[optB86b-vdW on r2SCAN geometries] ZrC [Fm-3m], dissolved Cd, rich limits set by the pure elements or spontaneous vacancies, ignoring other compounds (remark: the same calculation in r2SCAN missed its lab check): equilibrium activation energy of diffusion by C vacancies, from its most stable site (Zr-rich) = 3.24 eV, equilibrium activation energy of diffusion by C vacancies, from its most stable site (C-rich) = 4.48 eV
[RPBE on r2SCAN geometries] C1 Hf1 [Fm-3m, no. 225], solute Sn atoms, rich limits set by the pure elements or spontaneous vacancies, ignoring other compounds (remark: the same calculation in r2SCAN missed its lab check): equilibrium activation energy of diffusion by C vacancies, from its most stable site (Hf-rich) = 3.61 eV, equilibrium activation energy of diffusion by C vacancies, from its most stable site (C-rich) = 6.97 eV